Computed values

HISS+SOC predicts that Pb3TeO4I2 (010) (space group #38) (5.7 Å film) has a VBM depth below vacuum of 7.21 eV.
PBEsol+D3(BJ) gives the (11-20) surface of Mg2HgZnS4 (space group P3m1) (4.0 Å film) a VBM depth below vacuum of 6.15 eV.
HSE12s predicts that ScAgSe2 (001) (space group #19) (19.6 Å film) has a VBM depth below vacuum of 6.44 eV.
vdW-DF2 predicts that a (110)-oriented slab of plumbic oxide (about 9 Å thick) has a VBM depth below vacuum of 7.32 eV.
HSE06 hybrid DFT predicts that RbLiWO4 (100) (space group #82) (5.8 Å film) has a VBM depth below vacuum of 7.28 eV.
r²SCAN+D3(BJ) gives a nanosheet of scandium sesquiselenide (space group #166) (2 layers) a VBM depth below vacuum of 6.65 eV.
r2SCAN meta-GGA predicts that AuTe2Cl (010) (space group #8) (8.0 Å film) has a VBM depth below vacuum of 5.84 eV.
r²SCAN+D3(BJ) gives a sheet of SnAu2F8 (space group P-1) (2 layers) a VBM depth below vacuum of 9.24 eV.